Calculated properties

RbAlF2Cl2 [No. 123] by DFT (LDA) → theoretical band gap 4.9 eV
Hf2Ti3Nb3C4 [No. 156], neutral hafnium antisite on the niobium site (HfNb) (site 1 of 3), 48-atom cell, from the pure elements by PET-OMAD-S (machine-learned potential) → defect formation energy -0.1 eV
In3GaSe4 [No. 8] by rVV10 → volume 30 A^3/atom
Ga4Al3N7 [No. 8] by DFT (LDA) (remark: doubtful: it includes the strain energy of another functional's geometry) → formation enthalpy -1.2 eV/atom
CaAg2In [No. 225], (110) face, 9.8 Å film by DFT-PBEsol → specific surface energy 0.8 J/m^2
SrMgGa4, slab cut parallel to the (10-10) plane, about 12 Å thick (on the ordered crystal's own axes), with Pb for the outermost Ga by DFT-r2SCAN (remark: doubtful) → mean density of states in a window of roughly ±0.2 eV centred on E_F 0.376 states/eV per atom
cubic PdSe2, chromium on the palladium site (CrPd), 1 in 8 by AM05+SOC → mean density of states in a window of roughly ±0.4 eV centred on E_F 0.594 states/eV per atom, total magnetic moment per cell 2.419 Bohr magnetons, max. atomic spin moment m_s 2.685 Bohr magnetons, maximum absolute local orbital moment 0.007 Bohr magnetons
Ga4As2PBi [No. 111] by GFN1-xTB (tight binding) → G_H 23.60 GPa, Hill Young's modulus E_H 61.36 GPa, maximum phonon frequency at Γ (simulation cell) 249.3 cm^-1, ΔH_mix relative to Ga4As3Bi (P-43m) and Ga4P3Bi (P-43m) -7.354 meV per atom, Poisson's ratio from the Hill-averaged bulk and shear moduli 0.300, longitudinal sound velocity v_l (polycrystalline) 3.991 km s⁻¹
Zr4Co7Ge6 [Im-3m] by DFT-HSE06 → mean density of states in a window of roughly ±0.4 eV centred on E_F 0.453 states/eV per atom
rock-salt CuO by LDA+U → mean density of states in a window of roughly ±0.4 eV centred on E_F 0.672 states/eV per atom
MgPt3Ga3 [No. 148], (10-11) face, 11.0 Å film by DFT-r2SCAN → E_vac − E_F 4.6 eV
Hf3Zn2In, (101) film, about 12 Å thick ({301} on the underlying tetragonal axes), with Ag for the outermost Zn by DFT-r2SCAN → mean density of states in a window of roughly ±0.2 eV centred on E_F 0.897 states/eV per atom
Ir3Co2 [No. 166], (10-11) face, 9.2 Å film by DFT (LDA) (remark: doubtful: it includes the strain energy of another functional's geometry) → specific surface energy 3.6 J/m^2
Ti2CrPt9 [No. 123] by DFT-r2SCAN → a-axis lattice constant 3.915 Å, c-axis length 11.75 Å
LuTi2Ir2 [No. 69] by DFT-r2SCAN → θ_D^el 221.4 K
Ti10Mn8FeRu [No. 139] by DFT-r2SCAN (remark: doubtful) → formation enthalpy -0.2 eV/atom
PtSi2 [No. 58], (001) face, 12.5 Å film by DFT-PBEsol → E_vac − E_F 4.8 eV
Ti3N [No. 167], (10-10) face, 4.4 Å film by DFT-HSE06 (remark: doubtful: it includes the strain energy of another functional's geometry) → specific surface energy 2.5 J/m^2
TiIrCoGe [No. 119], (100) face, 9.6 Å film by DFT (LDA) (remark: doubtful: it includes the strain energy of another functional's geometry) → specific surface energy 2.5 J/m^2
HfTaV2Ge2 [No. 99], neutral missing tantalum atom (Va_Ta), 24-atom cell, from the pure elements by PET-MAD-S 1.6 (machine-learned potential) → defect formation energy 2.5 eV
L12 Ag3In, zinc on the silver site (ZnAg), 1 in 24 by SOGGA (remark: doubtful) → mean density of states in a window of roughly ±0.4 eV centred on E_F 0.295 states/eV per atom
Na2GaAlO4 [I-4] by MACE-MPA-0 (machine-learned potential) → volume 13 A^3/atom
CaTlTeI, sulfur on the iodine site (SI) in a sheet, 1 in 9 by r2SCAN+D3(BJ) → energy of substitution 1.9 eV
BaGa2Al4 [No. 65] by vdW-DF2 (remark: doubtful) → mean density of states in a window of roughly ±0.2 eV centred on E_F 0.301 states/eV per atom
Pd6CuAl2 [Fmmm], (001) surface, 18.2 Å film by LDA (VWN) (remark: doubtful: it includes the strain energy of another functional's geometry) → specific surface energy 1.9 J/m^2
W3RuIr2 [No. 123], (101) face, 10.7 Å film by DFT-HSE06 (remark: doubtful: it includes the strain energy of another functional's geometry) → specific surface energy 3.6 J/m^2
BaVS3 [No. 20], (110) face, 22.9 Å film by DFT-r2SCAN → mean nearest-neighbour distance 2.450 Å, vertical distance between the film's topmost and bottommost nuclei 21.90 Å, closest atom–atom distance 2.124 Å
LaCu3Ge2 [P63/mmc] by HSE12 → mean density of states in a window of roughly ±0.4 eV centred on E_F 0.293 states/eV per atom
LaTa4O12 [No. 229], neutral interstitial hydrogen atom (H_i), 34-atom cell, from the pure elements by DFT-HSE06 (remark: doubtful: it includes the strain energy of another functional's geometry) → defect formation energy 2.4 eV
Pd3Au4 [No. 71] by optB88-vdW (remark: doubtful: it includes the strain energy of another functional's geometry) → formation enthalpy -0.1 eV/atom
Ti2TaFe [No. 123], (110) face, 8.4 Å film by PET-OMat-S (machine-learned potential) → specific surface energy 2.0 J/m^2
Rh2CuAl [No. 123] by HSEsol → mean density of states in a window of roughly ±0.4 eV centred on E_F 0.594 states/eV per atom